{"formula": "Mo(PhEt)2 adsorbed on Mo(321) precovered with 0.6 PhEt per nm²", "case": "1.67 nm² cell, PhEt: ethylbenzene", "xc": "rev-vdW-DF2", "remark": "an adsorbate's ring lies on the surface, and has nearly left its metal", "nearest-neighbour distance from adsorbate Mo to surface Mo [Å]": 2.61, "shortest C-Mo distance (adsorbate C, surface Mo) [Å]": 2.19, "shortest H-Mo distance (adsorbate H, surface Mo) [Å]": 2.13, "longest C-C bond length in the adsorbate [Å]": 1.54, "d_max(Mo-C) within the adsorbate [Å]": 2.69}